- a free-standing (101) film of 5 cation layers cut from tetragonal (P42/nmc) Hf0.5Zr0.5O2, indexed on a 3.6 × 3.6 × 5.2 Å cell, Hf and Zr in alternate planes, with 3 HCl taken up on each face per 45 Å² cell: r2SCAN+rVV10 (remark: not checked against measurements; it may have no barrier to the lower form; sensitive to the arrangement of H; only metastable) mean bond length of Cl bound to 1 cation (at the face with the lower vacuum level) 2.50 Å, mean Bader charge of Cl bound to 1 cation (at the face with the lower vacuum level) -0.66 e, mean bond length of chlorine with 2 cation neighbours on the face of lower vacuum level E_vac 2.70 Å, average Bader charge of 2-fold cation-coordinated chlorine at the lower-vacuum-level surface -0.69 e, mean bond length of oxygen with 3 cation neighbours on the face of lower vacuum level E_vac 2.10 Å, average Bader charge of 3-fold cation-coordinated oxygen at the lower-vacuum-level surface -1.31 e
- free-standing ZrO2 slab (parent phase: tetragonal P42/nmc, orientation: (112), cation layers: 8), indexed on a 3.6 × 3.6 × 5.2 Å cell, with 3 HCl taken up on each face per 37 Å² cell: r2SCAN+rVV10 (remark: not checked against measurements; it may have no barrier to the lower form; only metastable) mean bond distance for surface chlorine with 1 nearest-neighbour cation 2.52 Å, avg. Bader charge of surface Cl (1-fold cation-coordinated) -0.66 e, mean surface M–(μ_2-Cl) bond distance 2.65 Å, mean QTAIM charge of surface Cl with 2 nearest-neighbour cations -0.69 e, mean surface M–(μ_3-O) bond distance 2.08 Å, mean QTAIM charge of surface O with 3 nearest-neighbour cations -1.29 e
- slab model of the monoclinic HfO2 (110) surface (P21/c, free-standing, 8 cation layers), with 3 HCl taken up on each face per 38 Å² cell: r2SCAN+rVV10 (remark: not checked against measurements; some molecules are loosely bound and turn easily; sensitive to the arrangement of H) mean bond length of Cl bound to 1 cation (at the face with the lower vacuum level) 2.40 Å, mean Bader charge of Cl bound to 1 cation (at the face with the lower vacuum level) -0.64 e, mean bond length of chlorine with 2 cation neighbours on the face of lower vacuum level E_vac 2.56 Å, average Bader charge of 2-fold cation-coordinated chlorine at the lower-vacuum-level surface -0.67 e, mean bond length of oxygen with 3 cation neighbours on the face of lower vacuum level E_vac 2.07 Å, average Bader charge of 3-fold cation-coordinated oxygen at the lower-vacuum-level surface -1.29 e
- free-standing rs-MgO(100) (bulk space group Fm-3m, thickness of 8 cation layers), 2×2 cell, with 2 HCl taken up on each face per 35 Å² cell: r2SCAN+rVV10 (remark: not checked against measurements; sensitive to the arrangement of H) mean bond length of Cl bound to 1 cation (at the face with the higher vacuum level) 2.35 Å, mean Bader charge of Cl bound to 1 cation (at the face with the higher vacuum level) -0.75 e, ⟨dM–O⟩ for μ_5-O at the higher-E_vac surface 2.02 Å, mean Bader charge on O atoms coordinated to 5 cations on the higher-vacuum-level face -1.65 e, average bond length of OH bonded to 5 cations on the surface with the higher vacuum level 2.17 Å, ⟨q_Bader⟩ for OH coordinated by 5 cations on the higher-E_vac surface -0.96 e